Computed values

crystal  symmetry  case  functional  remark  result
HfSnS2Se2  P-3m1  -  DFT-LDA  -  formation energy per atom -0.93 eV/atom
Cu2CoSiS4  I-42m  -  DFT-LDA  not the ground state  N(E) within ~0.2 eV of E_F 0.532 states/eV per atom; near-E_F spin polarization -60.10 %; largest atomic spin magnetic moment 2.024 Bohr magnetons
BaBiSbO6  P312  -  DFT (PBEsol)  doubtful  hole effective mass m_h* harmonically averaged over directions 4.361 mₑ
NaLaTe2  R-3m  -  r²SCAN+D4  -  static relative permittivity 14.1
Zn2HfTiO6  R3  -  SevenNet-l3i5+D3(BJ) (machine-learned potential)  -  shear modulus (VRH average) 69.98 GPa; VRH Young's modulus 186.8 GPa; elastic constant C11 306.9 GPa; elastic constant C12 160.8 GPa; elastic constant C13 133.2 GPa; elastic constant C33 247.4 GPa
ZnAlPS  R3m  -  PBEsol+U  -  theoretical E_g (direct) 2.098 eV
IrCu7  P4/mmm  -  N12  -  N(E) within ~0.2 eV of E_F 0.394 states/eV per atom
Ba2MgH6  Fm-3m  -  DFT (r2SCAN)  without LO-TO splitting  highest-frequency Γ mode without LO–TO splitting 1261 cm⁻¹
LiGa2Ge  P4/mmm  -  DFT (r2SCAN)  without LO-TO splitting  highest-frequency Γ mode without LO–TO splitting 298 cm⁻¹
In4BP2Sb3  R3m  -  DFT (PBEsol)  -  theoretical band gap E_g 0.00 eV
ordered Zn0.5Cd0.5S0.5Se0.5  Pmc21  -  DFT (PBEsol)  -  volume 23.4 Å^3/atom
CsTlCu2Cl4  I222  -  BEEF-vdW  -  theoretical band gap E_g 3.03 eV
Ta2NbB4  Immm  -  SevenNet-l3i5 (machine-learned potential)  -  volume 10.5 Å^3/atom
ordered Zr0.25Ti0.75Sb0.5P0.5  P3m1  -  hybrid DFT (HSE06)  -  theoretical band gap E_g 0.00 eV
BaAu2Sn  R-3m  -  r²SCAN+SOC  -  formation energy per atom -0.61 eV/atom
Pb5Au2O8  I4/mmm  -  hybrid DFT (HSE06)  -  theoretical E_g (direct) 0.631 eV
ordered Zr2Ge0.5Si0.5  I422  -3% biaxial strain in the (100) plane  MS-B86bl  -  N(E) within ~0.2 eV of E_F 0.456 states/eV per atom; strain-induced change in total energy 30.83 meV/atom; avg. in-plane stress (+ = tension) -8.666 GPa
RbCsMgCl4  I4mm  -  DFT (PBEsol)  -  theoretical band gap E_g 4.86 eV
Bi3InSe3Te3  R3m  -  rVV10  doubtful: the gap is so narrow that the bands may be inverted  average electron effective mass 0.15 mₑ
A15 Ta3Au  Pm-3n  -0.5% uniaxial strain along [001]  DFT (r2SCAN)  -  N(E) within ~0.2 eV of E_F 1.386 states/eV per atom; strain-induced change in total energy 0.496 meV/atom; uniaxial stress σ (positive in tension) -1.805 GPa
CaPtCuSi2  I-4m2  -  PET-OMat-S (machine-learned potential)  without LO-TO splitting  highest-frequency Γ mode without LO–TO splitting 392 cm⁻¹
PbMg2H6  P4/mmm  -  DFT (PBEsol)  -  min. optical phonon freq. at Γ (imag. as negative) -143.4 cm⁻¹; average ε_∞ 6.053; n_avg (long-wavelength limit, mean over directions) 2.460; refractive index difference n_e − n_o -0.488
K2Na2PbO4  C2/m  -  DFT-LDA  -  formation energy per atom -1.56 eV/atom
MgAg2Cu  I4/mmm  -  DFT (r2SCAN)  without LO-TO splitting  highest-frequency Γ mode without LO–TO splitting 262 cm⁻¹
NaTl3Br4  Cmmm  +3% uniaxial strain along [010], other dimensions held  hybrid DFT (HSE06)  -  theoretical band gap E_g 2.86 eV
Hg4PbSe4Te  Imm2  -  DFT-LDA  -  volume 30.9 Å^3/atom
YScInN3  P3m1  -2% biaxial strain in the (0001) plane  DFT (r2SCAN)  -  out-of-plane strain ε_⊥ for the (0001) orientation 1.055 %
LiAlSiO4  I-4  -  DFT (PBEsol)  -  average electron effective mass 0.49 mₑ
AuNiO2  P63/mmc  -  DFT (r2SCAN)  -  volume 11.4 Å^3/atom
Ti3InB4  Pmmm  -  hybrid DFT (HSE06)  -  Debye temperature from elastic wave velocities 766.8 K
Cs2PdS2  Immm  -  MS1  -  formation energy per atom -0.96 eV/atom
HfZrTaN3  C2/c  -  PET-OMAD-S (machine-learned potential)  -  volume 11.2 Å^3/atom